Simulation summary

PET-MAD corrected by r²SCAN, by classical dynamics predicts that beta-quartz SiO2 (element: O, temperature: 2000, vacancies: 2) (remark: an upper limit) has a log₁₀ of the oxygen self-diffusion coefficient (or its upper limit) from molecular dynamics with a DFT-corrected interatomic potential at 2000 K with 2% of O sites vacant of -8.03 cm²/s.